Calculated properties

crystal; symmetry; case; functional; remark; result
amorphous 1:3:2 indium-gallium-zinc oxide; -; Zn atom (bonded to 4 O at 1.88 to 2.07 Å), pristine structure from quench run 1; r2SCAN; "such values missed their lab check; a learned potential made the glass"; "⁶⁷Zn NQCC (C_Q) -22.4 MHz; asymmetry parameter η of the electric field gradient tensor 0.89"
perovskite SrTiO₃ with 1 Sr replaced by La and 1 Ti by Sc in a supercell of 8 formula units; -; 1 SQS cell, stress = 0; r2SCAN+rVV10; not checked against measurements; E − 0.875 E(perovskite SrTiO₃) − 0.125 E(perovskite LaScO₃) 25.8 meV per formula unit
BH₂OCH(CH₂N(CH₃)₂)(CH₃) adsorbate on the Cu(111) slab; -; -; rev-vdW-DF2; -; d(C–N) in the adsorbate 1.48 angstrom
Al-doped antipolar orthorhombic Pbca ZrO₂ with 6.25% Al on the cation sites and 1.56% charge-compensating O vacancies on the O sites; -; on a (001) polar-phase template at +1% epitaxial strain, in its own energetically favored orientation, one Zr₃₀Al₂O₆₃ quasirandom configuration; LDA; not checked against measurements; calculated band gap (counting any defect levels) 3.60 eV
amorphous 1:1:2 indium-gallium-zinc oxide; -; "O atom (neighbours Ga at 1.81 Å (which has 4 O), Zn at 1.95 Å (4 O), In at 2.06 Å (4 O); 2.77 Å from the defect) at an O vacancy holding one H (charge 0; as H on metal; the missing O was bonded to 2 Ga and 1 Zn; nearest metals In at 1.9 Å, Zn at 2.2 Å, Ga at 2.7 Å, In at 3.0 Å and Ga at 3.1 Å)"; LAK on r2SCAN geometries; "a learned potential made the glass; it may ionize in a larger cell; this form is never the stable one in HSE06"; "atomic s spin population ρ_s in the PAW sphere 0.008 electrons; on-site p spin magnetisation within the PAW radius 0.074 electrons"
Ti-site co-substituted CaTiO₃ perovskite (1 Sc + 1 Nb, 8-f.u. cell); -; lowest-energy configuration found, zero stress, space group P1; r2SCAN+rVV10; not checked against measurements; "mean Sc–X distance (X = bonded atom) 2.063 angstrom; shortest Sc–ligand distance 2.054 angstrom; ECoN(Sc) 6; max. Sc displacement from ideal site 0.01 angstrom; max. O displacement from ideal site 0.57 angstrom"
SiOH adsorbate on W(110); -; -; rev-vdW-DF2; this method missed its lab check; formation energy (gas-phase references: H₂O, SiH₄, H₂) -2.44 eV
decomposition of chemisorbed or physisorbed SiH₂F₂ to surface-bound SiH₂F and F on Ni/Si-terminated NiSi(111); -; -; harmonic transition-state theory on rev-vdW-DF2; this method missed its lab check on barriers; "log10(k_1/s⁻¹), forward step, T = 200 °C 5.2; log10(k_1/s⁻¹), forward step, T = 300 °C 6.3; log10(k_1/s⁻¹), forward step, T = 400 °C 7.1; log10 of the reverse rate coefficient in s⁻¹ per surface site at 300 °C, for unit coverages of the reacting species -1.6; log10 of the reactive sticking coefficient at 300 °C -6.7"
oxygen interstitial (O_i) in amorphous In-Zn oxide with In:Zn = 1:3; -; at a site where it rests at charge 0 as a peroxide ion, with O bonded to Zn at 2.00 Å, Zn at 2.08 Å, Zn at 2.22 Å, and O bonded to Zn at 2.04 Å, In at 2.13 Å, Zn at 2.13 Å; r2SCAN; "a learned potential made the glass; not checked against measurements, and a related check on crystals missed; one site in one model"; (0/2−) defect level above the top of the valence band 0.37 eV
Cu2O(100) with 5.6 bridging OH per nm² (a model of copper's native oxide); -; reaction Ru(PhEt)(Et-chd) → Ru(PhEt)* + Et-chd (Ru(PhEt)(Et-chd) = (1-ethyl-1,4-cyclohexadiene)(ethylbenzene)ruthenium), 1.43 nm² cell, gas at 10 Pa; transition-state theory on HSE06-D3(BJ)//r2SCAN+rVV10; "r2SCAN+rVV10 missed its lab check on sticking probabilities; a higher saddle may lie on the way; a lower path may exist; crowded by its periodic images; with estimated vibrations"; "log10 of the site-normalized net reaction rate in s⁻¹ at 150 °C, with competing channels neglected -17.3; log10 of the site-normalized net reaction rate in s⁻¹ at 250 °C, with competing channels neglected -14.1; log10 of the site-normalized net reaction rate in s⁻¹ at 350 °C, with competing channels neglected -12.2; log10 of the site-normalized net reaction rate in s⁻¹ at 450 °C, with competing channels neglected -10.9"
the aqueous reaction Si(NH2)2(SiH3)(NHSiH3) + H2O → SiH3(NH2) + Si(OH)(NH2)2(SiH3); -; undissociated molecules at 1 mol/L in pure water, no explicit solvent; LC-ωPBE-D3(BJ)/SMD//B3LYP-D4; checked against only a few measurements; Gibbs free energy change for the reaction at 25 °C -34.8 kJ mol⁻¹
InGaZnO4; P2/m; Sn on Ga's site next to interstitial H, with its cations ordered, net spin 1 μB at charge +1 and 0 μB at charge 0, in a metastable form at charge 0; HISS; "one charge is never the lowest (negative U); the pair isn't bound at some charges"; "total mass-weighted distortion ΔQ (+1/0) 5.48 amu^½ Å; largest atomic displacement between the +1 and 0 charge states 0.93 angstrom"
pseudomorphic osmium on iridium (100); -; -; r2SCAN+rVV10; this method missed its lab check on wetting; "per-atom energy of deposited monolayer 1 relative to the unstrained bulk metal (negative if the film wets the substrate) 0.58 eV; energy per atom to add ML 2, referenced to strain-free bulk metal 0.02 eV; energy per atom to add ML 3, referenced to strain-free bulk metal 0.18 eV; Δγ for the first monolayer, bulk-metal reference 1.27 J m-2; energy released per atom on forming the first monolayer from free gas-phase atoms (positive if exothermic) 7.98 eV; first-monolayer subsurface energy relative to the surface overlayer, per atom (negative if burial is favoured) -0.66 eV"
indium(III) arsenide (InAs); -; fluorine replacing arsenic; HSE06; this charge state isn't settled; "nearest-neighbour F–In distance, charge state +2 2.25 angstrom; displacement of F from the lattice site in charge state +2 0.77 angstrom"
silicon nitride (Si₃N₄); -; struck Si lattice atom, β-Si₃N₄ type, single 35.7 eV recoil event from a site 4-fold coordinated by N, 182-atom simulation cell at 0 K, initial velocity along [0.23 0.03 -0.26 1], 60° from head-on with a bonded atom, N lying 3.4 Å along the initial line of flight and 1.2 Å off it; PBEsol on r2SCAN geometries; not checked against measurements; trajectory maximum of E_pot − E_pot(perfect crystal) 26.92 eV
4H-silicon carbide; P6₃mc, No. 186; bismuth replacing silicon, 2b site, CN = 4 (C), d_avg = 1.89 Å; DD-RSH-CAM; -; "nearest-neighbour Bi–C distance, charge state +1 2.12 angstrom; displacement of Bi from the lattice site in charge state +1 0.00 angstrom"
the fcc Rh(111) / 1 atomic plane of bcc W(110) / fcc Rh(111) junction; -; listed from the bottom up, matched at 6:5:6 surface cells, strained by up to 2.6%, each crystal's close-packed rows turned from the last one's by 19° then 19°, the two leads twinned; r2SCAN; "an idealized interface; a layer is distorted or partly rebuilt"; "plane-to-plane distance from the lowest tungsten layer to the rhodium layer directly beneath it 2.17 angstrom; d_min(Rh–W) between the lower Rh and the W 2.62 angstrom"
an extra B atom in amorphous MoN; -; in one cell, at the most stable site, with nearby atoms N 1.42, N 1.44, N 1.48, Mo 2.41, Mo 2.55, Mo 2.66 Å away, without zero-point energy; PBEsol on rescaled r2SCAN geometries; "not checked against measurements; a learned potential made the glass"; solution energy at the most stable site (per atom, from α-rhombohedral B) -0.94 eV
ZrSiO₄ glass; -; reaction Si-O + H2O → Si-OH + H-O of one molecule with one Si-O bond, single typical site, bond length 1.67 Å, target Si coordination: 4 O, leaving O coordination: 1 Si and 2 Zr, angles to the bond at O: 126°, 129°; r2SCAN+rVV10; "this method missed its lab check on reaction energies; a learned potential made the glass; other bonds change too; the search is unsure in glasses with a metal; the attacked bond doesn't fully break"; ΔE_r with respect to the isolated gas molecule and the empty glass host (exothermic if < 0) 0.03 eV
the gas-phase reaction Zr(NMe2)4 + H2S → Zr(NMe2)3(SH) + HNMe2; -; -; ωB97M(2)//PBE0-D3(BJ); not checked against measurements; ΔH_rxn at 298 K -47.5 kJ mol⁻¹
the gas-phase reaction Zr(MeCp)2Me(OMe) + NH3 → Zr(MeCp)2Me(NH2) + MeOH; -; -; transition-state theory on CCSD(T)//ωB97M-V; "not checked against measurements; the saddle lies below the separated products; the barrier from the reactants' complex may be much higher"; "log10(k_obs/s⁻¹) under pseudo-first-order conditions, 100 Pa co-reactant, 200 °C -5.9; log10(k_obs/s⁻¹) under pseudo-first-order conditions, 100 Pa co-reactant, 300 °C -4.6; log10(k_obs/s⁻¹) under pseudo-first-order conditions, 100 Pa co-reactant, 400 °C -3.8"
tantalum nickel sulfide (Ta₂NiS₅); Cmcm, No. 63; r²SCAN geometry, a < b < c setting; r2SCAN + Boltzmann transport with a constant mean free path; "this method missed its lab check; without dispersion, so weakly bound layers or chains may lie too far apart; its Fermi surface is small, so slight doping could change this greatly; it has a gap, or nearly one, in some functional, so may be no metal; the mean Hall coefficient's sign depends on the scattering that is assumed; the bands' parts of the mean Hall coefficient nearly cancel, so unequal scattering could change even its sign; so anisotropic that a polycrystal's value can lie far from the mean; numerically unsure, as it hardly conducts in one direction"; "ordinary R_H at 295 K (H ∥ a, low-field limit, negative if electron-like) 83.2 ×10⁻¹⁰ m³/C; normal Hall coefficient at 295 K (low field along b, negative for n-type conduction) 536 ×10⁻¹⁰ m³/C; 295 K low-field ordinary Hall coefficient (B along c, electrons negative, holes positive) -800 ×10⁻¹⁰ m³/C; ordinary R_H at 295 K (low-field limit, directional average, negative if electron-like) -60.4 ×10⁻¹⁰ m³/C"
zinc(II) selenide (ZnSe); -; hydrogen in an interstitial position; HSE06; -; "nearest-neighbour H–Se distance, charge state +1 1.47 angstrom; nearest-neighbour H–Zn distance, charge state -1 1.73 angstrom"
the gas-phase reaction Al(NEtMe)3 → Al(NHMe)(NEtMe)2 + C2H4; -; -; ωB97M-V//PBE0-D3(BJ); not checked against measurements; "one-step activation enthalpy at 298 K 282.9 kJ mol⁻¹; single-step barrier height in Gibbs free energy at 298 K and 1 bar 282 kJ mol⁻¹; single-step barrier height in Gibbs free energy at 500 K and 1 bar 282 kJ mol⁻¹; single-step barrier height in Gibbs free energy at 700 K and 1 bar 282 kJ mol⁻¹"
sapphire (aluminium oxide); -; germanium replacing aluminum, charge +1, atom: O with 1 Ge at 1.85 Å and 3 Al at 1.89 to 2.02 Å, 1.8 Å from the defect; HSE06 ΔSCF on r2SCAN geometries; such values missed their lab check; O 1s binding energy shift with respect to the pristine bulk 0.89 eV
gas-phase reaction Ru(CH3)Cp(CO)2 → RuCp(CO)2 + CH3; -; -; ωB97M-V//PBE0-D3(BJ); not checked against measurements; Δ_rH(298 K) 231.4 kJ mol⁻¹
reaction COH* → OH* + C* on N-terminated ε-TaN(10-11); -; -; RPBE//rev-vdW-DF2; -; reaction barrier measured from the adsorbed reactant 0.77 eV
tetragonal perovskite barium titanium oxide; -; ruthenium in an interstitial position; HSE06; "the perfect host is probably unstable at 0 K; a lower state may be missing; this method missed its lab check on levels"; "zero-phonon transition energy for hole capture by the q = +2 defect 1.82 eV; d_FC (hole capture, initial charge state +2) 1.10 eV; average vibrational quantum for hole capture by a center of charge +2 56 meV; HR factor S, lower limit (h⁺ capture, charge state +2) 19.5; classical barrier for nonradiative hole capture in charge state +2 0.12 eV; free-to-bound emission peak (radiative hole capture, initial q = +2) 0.72 eV"
beryllium-doped TiO₂ anatase (1 Be in place of titanium and 1 vacant oxygen site in 12 formula units); -; most stable arrangement identified, cell fully relaxed at 0 GPa; LDA; "the same calculation in r2SCAN+rVV10 missed its lab check; these methods wrongly put other TiO2 phases below rutile"; total energy referenced to the rutile polymorph -35.1 meV per formula unit
molybdenum disilicide (MoSi₂); I4/mmm, No. 139; freestanding 0.59-nm-thick (101)-oriented thin film, 6 atomic layers, Si termination top and bottom, bulk-truncated d_12(Si–Mo) = 0.99 Å, ordered O adatoms (7.4 nm⁻²) on the top face only, 300 K, I ∥ [010]; RPBE on rescaled r2SCAN geometries; not checked against measurements; "ballistic conductance divided by width (G_b/W) 4.91 G₀/nm; ballistic conductance per unit area 0.637 ×10¹⁵ S/m²; per-area ballistic conductance ratio (G/A)/(G/A)_bulk 5.71; CRTA conductivity divided by the bulk value at identical τ 2.82; fraction of the adsorbate-free film's ballistic conductance along the same lattice direction 0.993"
the gas-phase dissociative electron attachment e⁻ + CuCl(C2H4) → Cu(C2H4)⁻ (as loosely held pieces) + Cl; -; -; PBE0-D3(BJ)//ωB97X-D3(BJ); not checked against measurements; thermodynamic threshold energy at 0 K 4.11 eV
CaZnPb; P63/mmc; r2SCAN structure; PBEsol; -; mean Fermi velocity v_F 6.63 ×10⁵ m/s